First-principles data

WC gives Ni3Sn-type LaAl3 (space group P63/mmc) (remark: doubtful) a density of states within about 0.2 eV of the Fermi level of 0.317 states/eV per atom.

BLYP predicts that fluorite-type In2Pt (+1.2% biaxial strain in the (111) plane) has a density of states within about 0.2 eV of the Fermi level of 0.487 states/eV per atom, a mean Fermi velocity of 8.793 10⁵ m/s, an energy relative to the unstrained cell of 1.876 meV/atom and a mean in-plane stress, positive in tension of 0.994 GPa.

optB88-vdW predicts that InCuHf (space group No. 186) has a density of states within about 0.2 eV of the Fermi level of 0.271 states/eV per atom.

hybrid DFT (HSE06) gives Heusler TiPd2Sn (space group Fm-3m) a density of states within about 0.2 eV of the Fermi level of 0.430 states/eV per atom and a mean Fermi velocity of 4.971 10⁵ m/s.

vdW-DF-C09 gives RuB (space group No. 71) a density of states within about 0.2 eV of the Fermi level of 0.302 states/eV per atom and a mean Fermi velocity of 6.262 10⁵ m/s.

DFT (r2SCAN) predicts that CdAuCs2I (space group No. 129) (at 2 GPa) has a density of states within about 0.2 eV of the Fermi level of 0.250 states/eV per atom.

DFT-PBEsol predicts that PdSn (space group P63/mmc) has a density of states within about 0.2 eV of the Fermi level of 0.455 states/eV per atom and a mean Fermi velocity of 8.625 10⁵ m/s.

MS-PBEl predicts that GaRe5 (space group No. 65) (+1.5% biaxial strain in the (100) plane) has a density of states within about 0.2 eV of the Fermi level of 0.981 states/eV per atom.

hybrid DFT (HSE06) gives BiVNbTi (space group No. 139) (+1% biaxial strain in the (100) plane) a density of states within about 0.2 eV of the Fermi level of 0.452 states/eV per atom, an energy relative to the unstrained cell of 2.993 meV/atom and a mean in-plane stress, positive in tension of 2.455 GPa.

r2SCAN+SOC predicts that ScTaP2 (space group P4/mmm) (on the lattice of ScZrP2) has a density of states within about 0.2 eV of the Fermi level of 0.550 states/eV per atom and a mean Fermi velocity of 6.219 10⁵ m/s.

LDA (VWN) gives Fe2NdSi2 (space group No. 139) a density of states within about 0.2 eV of the Fermi level of 2.691 states/eV per atom, a spin polarisation near the Fermi level of 79.39 % and a largest spin moment on one atom of 3.082 μB.

DFT-PBEsol predicts that WTiNb2C4 (space group Pmm2) (on the lattice of WTiMo2C4) has a density of states within about 0.2 eV of the Fermi level of 0.544 states/eV per atom.

DFT-PBEsol gives In2Ga2Sb3As (space group P3m1) (-3% biaxial strain in the (0001) plane) a density of states within about 0.2 eV of the Fermi level of 0.112 states/eV per atom, an energy relative to the unstrained cell of 18.00 meV/atom and a mean in-plane stress, positive in tension of -3.290 GPa.

DFT (r2SCAN) predicts that Pd2TiMg (space group No. 225) has a density of states within about 0.2 eV of the Fermi level of 0.763 states/eV per atom, a mean Fermi velocity of 4.227 10⁵ m/s, a Drude plasma energy (mean over directions) of 4.919 eV and a resistivity times mean free path, ρλ (mean over directions) of 9.036 10⁻¹⁶ Ω m².

SOGGA11 gives ordered InP0.5Sb0.5 (space group No. 12) a density of states within about 0.2 eV of the Fermi level of 0.453 states/eV per atom and a mean Fermi velocity of 7.990 10⁵ m/s.

DFT-PBEsol gives In2Cu2Ag2TiZr (space group No. 115) (on the lattice of ZrTiPd2Cu2In2) a density of states within about 0.2 eV of the Fermi level of 0.442 states/eV per atom.

PBEsol+SOC predicts that ordered SrMg0.5Zn0.5 (space group No. 123) (+2.25% shear strain between [100] and [001]) has a density of states within about 0.2 eV of the Fermi level of 0.751 states/eV per atom, a mean Fermi velocity of 4.232 10⁵ m/s, an energy relative to the unstrained cell of 1.134 meV/atom and a shear stress of 0.512 GPa.

DFT-PBEsol predicts that NiSc2P (space group No. 38) has a density of states within about 0.2 eV of the Fermi level of 0.735 states/eV per atom, a mean Fermi velocity of 2.406 10⁵ m/s, a shear modulus (Hill average) of 70.18 GPa, a Young's modulus (Hill average) of 175.9 GPa, a Poisson's ratio (Hill average) of 0.253 and a longitudinal speed of sound in a polycrystal of 6.806 km/s.

revTPSS predicts that Al6ZrSc2 (space group No. 191) has a density of states within about 0.2 eV of the Fermi level of 0.340 states/eV per atom.

BEEF-vdW gives PbVO2 (space group No. 166) (+2% uniaxial strain along [11-20]) a density of states within about 0.2 eV of the Fermi level of 0.859 states/eV per atom, a mean Fermi velocity of 2.304 10⁵ m/s, a spin polarisation near the Fermi level of 90.37 %, a largest spin moment on one atom of 1.737 μB, an energy relative to the unstrained cell of -1.640 meV/atom and a uniaxial stress, positive in tension of 0.981 GPa.

DFT-PBEsol gives AuPt2Mo (space group No. 123) (on the lattice of MoPt2Cu) a density of states within about 0.2 eV of the Fermi level of 0.515 states/eV per atom and a mean Fermi velocity of 5.394 10⁵ m/s.

DFT-PBEsol predicts that MnNb4 (space group No. 87) (+2% biaxial strain in the (001) plane) has a density of states within about 0.2 eV of the Fermi level of 0.907 states/eV per atom, an energy relative to the unstrained cell of 11.41 meV/atom and a mean in-plane stress, positive in tension of 5.431 GPa.

DFT-PBEsol predicts that Zn4OTe3 (space group No. 215) (remark: doubtful) has a density of states within about 0.2 eV of the Fermi level of 0.274 states/eV per atom.

SCAN+rVV10 gives Pt5Hf (space group No. 65) a density of states within about 0.2 eV of the Fermi level of 0.710 states/eV per atom.

HSE12s gives ordered LaSb0.2P0.8 (space group No. 71) a density of states within about 0.2 eV of the Fermi level of 0.063 states/eV per atom.

DFT (r2SCAN) predicts that ZrTaSi (space group P-62m) (on the lattice of ZrMoSi) has a density of states within about 0.2 eV of the Fermi level of 0.937 states/eV per atom.

revTPSS predicts that BiZn4CsAs2 (space group No. 123) (+1% uniaxial strain along [001]) has a density of states within about 0.2 eV of the Fermi level of 0.120 states/eV per atom.

DFT-PBEsol gives TiWTa2 (space group No. 225) (on the lattice of Ta2WCu) a density of states within about 0.2 eV of the Fermi level of 1.340 states/eV per atom and a mean Fermi velocity of 5.004 10⁵ m/s.

DFT (LDA) gives RhRuZrZn (space group No. 216) a density of states within about 0.2 eV of the Fermi level of 0.693 states/eV per atom and a mean Fermi velocity of 4.062 10⁵ m/s.

DFT (LDA) predicts that Ru3Nb2Mg (space group No. 123) (remark: doubtful: the average over energy may be far from the value at the Fermi level itself, and can even change the other way) has a density of states within about 0.2 eV of the Fermi level of 0.464 states/eV per atom.

hybrid DFT (HSE06) predicts that Sr4Cd (space group Pm-3m) has a density of states within about 0.2 eV of the Fermi level of 1.368 states/eV per atom, an elastic constant C11 of 13.45 GPa, an elastic constant C12 of 14.29 GPa and an elastic constant C44 of 3.69 GPa.

optB88-vdW predicts that FeLa3Sb (space group No. 99) has a density of states within about 0.2 eV of the Fermi level of 0.855 states/eV per atom.